Computed values

crystal; symmetry; theory; remark; result
Al5 Co9 Pt1 Te2; I4mm, #107; r2SCAN; the magnetic order is undecided; magnetization M 0.47 Bohr magnetons per atom
Sc16PoTe8S15; Cmm2; HSE06; -; theoretical E_gap 1.55 eV
(114) Au3 Bi1 Pd4 Pt2 surface; Imm2, #44; r2SCAN+rVV10; -; surface formation energy 1.65 J m⁻²
(10-14) Cs1 Sc1 Te2 surface; R-3m, #166; r2SCAN; -; ionization energy 4.19 eV